Simulation summary

layered hexagonal AlN doped with 33.3 cat% Sc, held flat, pinned to the wurtzite polymorph's (0001) surface mesh, biaxial in-plane strain of -3%, cation disorder from a single Al32Sc16N48 SQS / GGA-PBEsol (remark: not checked against measurements) / relative energy (wurtzite film = 0) 417.4 meV per formula unit
β-Si3N4(0001) with 6.0 × 10¹⁴ NH2/cm² and 6.0 × 10¹⁴ NH/cm², etch step (*N)2(*NH)Hf(NH2) + HF(g) + H2O(g) → (*N)2(*NH)HfF + H2O(g) + NH3(g) (HF replacing NH2, with H2O as the proton's relay; Hf in place of the reacting Si atom; the site also has a dative bond to *NH), supercell cross-section 1.50 nm² / HSE06-D3(BJ)//r²SCAN+rVV10 (remark: not checked against measurements) / energy of reaction for infinitely separated reactants and products -1.30 eV / energy of the adsorbed products relative to the separated reactants -2.21 eV / energy to remove the two co-adsorbed product molecules to the gas phase 0.91 eV
SrTiO3 in its perovskite form, P-1 phase under (111) epitaxial strain to match SrVO3 / GGA-PBEsol (remark: not checked against measurements) / lowest zone-center optical phonon frequency of the 20-atom cell without LO-TO splitting 43 cm^-1 / frequency of the highest zone-center optical mode (20 atoms per cell, no LO/TO splitting) 846 cm^-1
unpassivated W(110) surface, reaction N2H4 → NHNH2* + H* (dissociative adsorption), periodic surface cell, 1.13 nm² / RPBE//r²SCAN+rVV10 (remark: not checked against measurements) / ΔE_ads before reaction (negative if bound) -1.02 eV / E_rxn (product vs. separated reactants) -2.19 eV